Computed values

Q: What does r2SCAN give for platinum silicide (#62) (MnP-type, b < a < c, (101)[010] shear, all other stress components relaxed) (remark: in r2SCAN the structure is unstable, or nearly so, even before it's strained)?
A: The relative change in shear-plane spacing at 15.4% shear strain is 0.9 %, the relative change in shear-plane spacing at 17.5% shear strain is 1.7 % and the relative change in shear-plane spacing at 21% shear strain is 5.9 %.